* Cu [Fm-3m, #225], atomic iodine adsorbed on the (111) surface, unreconstructed (557) slab with close-packed, square-faceted steps and 12.4 Å terraces, 1 I per 7.6 Å of step length, occupying a 3-fold hcp hollow at the step with 2 step-edge and 1 terrace Cu neighbors: PBEsol height relative to the unrelaxed step edge 2.07 angstrom, Δx from the unrelaxed step edge (+x towards the lower terrace) -0.47 angstrom, shortest iodine-copper distance 2.56 angstrom